First-principles data

Task: estimate the PBE result for tetragonal zirconium silicate [P-4m2].
Answer: D_calc 4.800 g/cm^3, mean distance to the closest neighbouring atom 1.884 Å, unit-cell parameter a 3.333 Å, cell length c 5.710 Å and average Si-site bond length (4 nearest neighbors) 1.813 Å
Measurements on ZrSiO4 (zircon, I41/amd) find a density of 4.68 g/cm³ (theoretical density).

Task: estimate the SevenNet-l3i5 (machine-learned potential) result for CoPtAgAl [P4mm].
Answer: single-crystal elastic constant C44 58.17 GPa, Poisson's ratio from the Hill-averaged bulk and shear moduli 0.409, polycrystalline longitudinal sound velocity 4.671 km/s, transverse wave speed c_T in a polycrystalline solid 1.833 km/s and Debye temperature Θ_D from the average sound velocity 255.1 K